First-principles data

the RPA on the volume (on r²SCAN's orbitals) predicts that ZrAs₂O₇ [P2₁, #4] has a RPA atomic volume of 14.37 Å³/atom.

r2SCAN meta-GGA gives TaNiPt(110) surface [I4mm, #107] (ISPIN = 1) a γ_surf of 2.03 J m-2.